We ran DFT-PBEsol on GaBSb2 [P-4m2] and found that its second-order elastic constant C44 is 54.12 GPa, its Poisson's ratio (Hill) is 0.247, its Vickers hardness (empirical model) is 6.626 GPa, its speed of sound (longitudinal, polycrystalline) is 4.701 km/s, its aggregate shear-wave velocity VS is 2.724 km/s and its elastic-constant Debye temperature TD is 317.6 K.